Q: What does HSE06 give for Ca3GeO5 (space group No. 215) ((001) in-plane biaxial strain of -1.5%)?
A: The volume is 14.3 Å³ per atom.